r²SCAN, with a whole hole predicts that Y4SiTe4 (I4/m) (element: Si, hole: whole) has an absorption cross-section at the first Si K-edge peak with a full core hole of 0.182 Mb.